LaNi₂In (#194), point defect Ba_La, 1 in 8; HSE12; density of states within about 0.4 eV of the Fermi level 0.505 states/eV per atom
SnMoO4 (I41md); HSE06 (remark: not the ground state); density of states within about 0.4 eV of the Fermi level 0.024 states/eV per atom; spin polarisation near the Fermi level 100 %; largest spin moment on one atom 1.319 μB
TaWSSe3 (P3m1), neutral Ta vacancy (next to 6 Se), 36-atom cell; r²SCAN+rVV10; density of states within about 0.4 eV of the Fermi level 0.305 states/eV per atom
AuAg (#164), neutral point defect V_Au, 36-atom cell; vdW-DF-C09 (remark: doubtful); density of states within about 0.4 eV of the Fermi level 0.321 states/eV per atom
Sr4Sb3 (I-43d); PBEsol; density of states within about 0.4 eV of the Fermi level 0.732 states/eV per atom
ZrTiSe₄ (#10), point defect Gd_Zr, 1 in 4; rVV10+SOC; density of states within about 0.4 eV of the Fermi level 0.244 states/eV per atom; net spin moment of the cell 6.872 μB; largest spin moment on one atom 6.706 μB; largest orbital moment on one atom, in size 0.039 μB
Mg₂Rh₃Ge₂ (#166); r²SCAN; density of states within about 0.4 eV of the Fermi level 0.391 states/eV per atom
Ag₄GeSb₃Te₈ (#166), point defect Se_Te (next to 3 Ag and 3 Sb), 12.5% Se; OFR2; density of states within about 0.4 eV of the Fermi level 0.288 states/eV per atom